{"compound": "epsilon-dititanium nitride", "space_group": "P42/mnm", "method": "TPSS", "mean density of states in a window of roughly ±0.4 eV centred on EF [states/eV per atom]": 0.515}
{"compound": "cobalt triphosphide skutterudite", "system": "cobalt-site zinc, 25% Zn doping", "method": "DFT (PBEsol)", "remark": "doubtful", "mean density of states in a window of roughly ±0.4 eV centred on EF [states/eV per atom]": 0.249}
{"compound": "Al3Pt2", "space_group": "P-3m1", "system": "neutral aluminum monovacancy (6-fold site), periodic cell with 45 atoms", "method": "r2SCAN+D3(BJ)", "mean density of states in a window of roughly ±0.4 eV centred on EF [states/eV per atom]": 0.207}
{"compound": "NbSSe3W", "space_group": "P3m1", "method": "DFT (PBE)", "mean density of states in a window of roughly ±0.4 eV centred on EF [states/eV per atom]": 0.389}
{"compound": "PdPtSi", "space_group": "Amm2", "method": "DFT-LDA", "mean density of states in a window of roughly ±0.4 eV centred on EF [states/eV per atom]": 0.209}
{"compound": "ScNbB2", "space_group": "Pmn21", "system": "neutral Nb vacancy, 32-atom cell", "method": "DFT-LDA", "mean density of states in a window of roughly ±0.4 eV centred on EF [states/eV per atom]": 0.593}
{"compound": "HfMoN2", "space_group": "P-6m2", "system": "hafnium-site niobium, site fraction 1/9", "method": "DFT-LDA", "mean density of states in a window of roughly ±0.4 eV centred on EF [states/eV per atom]": 0.312}
{"compound": "hexagonal close-packed aluminum", "system": "(10-10) slab, 7.4 Å thick film", "method": "MS2", "mean density of states in a window of roughly ±0.4 eV centred on EF [states/eV per atom]": 0.459}
{"compound": "CuSbSr", "space_group": "P63/mmc", "method": "PBEsol+SOC", "mean density of states in a window of roughly ±0.4 eV centred on EF [states/eV per atom]": 0.256}
{"compound": "CHf4N2", "space_group": "I4/mmm", "method": "DFT-LDA", "mean density of states in a window of roughly ±0.4 eV centred on EF [states/eV per atom]": 0.419}
{"compound": "AsCNb2 MAX phase", "space_group": "P63/mmc", "method": "LAK", "mean density of states in a window of roughly ±0.4 eV centred on EF [states/eV per atom]": 0.329}
{"compound": "HfMo3N6Nb2", "space_group": "P-6m2", "system": "nitrogen-site carbon (site 1 of 3), 4.17% C doping", "method": "DFT (PBE)", "mean density of states in a window of roughly ±0.4 eV centred on EF [states/eV per atom]": 0.415}
{"compound": "HfN3NbZr", "space_group": "C2", "method": "DFT (PBE)", "mean density of states in a window of roughly ±0.4 eV centred on EF [states/eV per atom]": 0.343}
{"compound": "COScTa", "space_group": "P-6m2", "method": "DFT (PBEsol)", "mean density of states in a window of roughly ±0.4 eV centred on EF [states/eV per atom]": 0.201}
{"compound": "MnP-type palladium monogermanide", "system": "germanium-site silicon, 25% Si doping", "method": "DFT (PBEsol)", "mean density of states in a window of roughly ±0.4 eV centred on EF [states/eV per atom]": 0.284}
{"compound": "AgF3Rb", "space_group": "I4/mcm", "method": "AM05", "mean density of states in a window of roughly ±0.4 eV centred on EF [states/eV per atom]": 0.260}
{"compound": "O4PtRu", "space_group": "Cmmm", "method": "DFT (PBE)", "mean density of states in a window of roughly ±0.4 eV centred on EF [states/eV per atom]": 0.538}
{"compound": "CuO2Zn", "space_group": "R3m", "system": "zinc-site indium, 25% In doping", "method": "vdW-DF-cx", "mean density of states in a window of roughly ±0.4 eV centred on EF [states/eV per atom]": 0.520}
{"compound": "antimony arsenide", "space_group": "R3m", "system": "neutral carbon in an interstitial position, periodic cell with 32 atoms", "method": "DFT (PBEsol)", "mean density of states in a window of roughly ±0.4 eV centred on EF [states/eV per atom]": 0.285}
{"compound": "A15 GaNb3", "system": "niobium-site tungsten, site fraction 1/24", "method": "optB88-vdW", "mean density of states in a window of roughly ±0.4 eV centred on EF [states/eV per atom]": 1.244}
{"compound": "Ir6Pt", "space_group": "R-3m", "method": "LAK", "mean density of states in a window of roughly ±0.4 eV centred on EF [states/eV per atom]": 1.007}
{"compound": "HfZrSn2Se8", "space_group": "C2/m", "method": "DFT (PBEsol)", "mean density of states in a window of roughly ±0.4 eV centred on EF [states/eV per atom]": 0.281}
{"compound": "HfMoC", "space_group": "Pnma", "method": "vdW-DF2", "mean density of states in a window of roughly ±0.4 eV centred on EF [states/eV per atom]": 0.549}
{"compound": "S4TaW", "space_group": "P-3m1", "system": "neutral sulfur-on-tungsten antisite, periodic cell with 36 atoms", "method": "PBE+D3(BJ)", "mean density of states in a window of roughly ±0.4 eV centred on EF [states/eV per atom]": 0.419}
{"compound": "B2 AuMg", "space_group": "Pm-3m", "system": "gold-site copper, site fraction 1/16", "method": "DFT (PBE)", "mean density of states in a window of roughly ±0.4 eV centred on EF [states/eV per atom]": 0.290}
{"compound": "CoNiPd", "space_group": "P3m1", "system": "nickel-site manganese, 25% Mn doping", "method": "DFT-LDA", "mean density of states in a window of roughly ±0.4 eV centred on EF [states/eV per atom]": 1.160, "degree of spin polarisation around EF [%]": -48.11, "net μ_spin per cell [μ_B]": 13.43, "maximum local spin moment [μ_B]": 3.110}
{"compound": "NiPS", "space_group": "P213", "system": "sulfur-site bromine, site fraction 1/8", "method": "DFT-LDA", "mean density of states in a window of roughly ±0.4 eV centred on EF [states/eV per atom]": 0.500}
{"compound": "CGaMo2 MAX phase", "system": "at a (0001) biaxial strain of -0.75%, indices referred to the ordered structure's axes", "method": "WC", "mean density of states in a window of roughly ±0.4 eV centred on EF [states/eV per atom]": 0.578}
{"compound": "Li2Ag3Au3", "space_group": "P-6m2", "system": "Ga substituting for Li (site 2 of 2), 25% Ga", "method": "DFT (PBEsol)", "remark": "doubtful: the k-mesh, or the interpolation on it, may be too coarse", "mean density of states in a window of roughly ±0.4 eV centred on EF [states/eV per atom]": 0.301}
{"compound": "GeSi7Ta2W2", "space_group": "Cm", "system": "neutral silicon monovacancy (site 4 of 7), periodic cell with 36 atoms", "method": "DFT (PBE)", "mean density of states in a window of roughly ±0.4 eV centred on EF [states/eV per atom]": 0.276}
{"compound": "HfZr2N3", "space_group": "I4/mmm", "system": "W substituting for Hf, 1 in 5", "method": "DFT (PBE)", "mean density of states in a window of roughly ±0.4 eV centred on EF [states/eV per atom]": 0.330}
{"compound": "niobium nitride", "space_group": "P-3m1", "system": "nitrogen-site chlorine, site fraction 1/18", "method": "r2SCAN meta-GGA", "mean density of states in a window of roughly ±0.4 eV centred on EF [states/eV per atom]": 0.335}